PbSi3C2Ge2 (Cmm2), -1% uniaxial strain along [001] by r²SCAN → average DOS within approximately ±0.2 eV of the Fermi level 0.254 states/eV per atom, strain-induced change in total energy 0.616 meV atom⁻¹, uniaxial stress (tension positive) -1.243 GPa
magnesium zinc oxide (Mg6ZnO7) (R-3m, #166) by PBEsol → average volume per atom 9.4 Å^3/atom